Compound	Symmetry	System	Functional	Remark	Result
Ca2In8Sn	Cmmm	Ga substituting for In (site 3 of 3), 1 in 24	HSE12s	-	density of states within about 0.4 eV of the Fermi level 0.431 states/eV per atom
Sr$_2$LuWO$_6$	C2/m	Sr$_{\mathrm{i}}^{×}$ center, 30-atom cell	r2SCAN+D3(BJ)	-	density of states within about 0.4 eV of the Fermi level 0.382 states/eV per atom
CsInBr$_3$	Fm$\bar{3}$m	-	GGA-PBEsol	-	volume 37 Å³/atom
Pt$_3$Ni$_7$	Pmm2	(110) facet, 8.4 Å film	HISS	doubtful: the cells may be in different spin or electronic states, so their differences needn't come from the stated change	work function 4.7 eV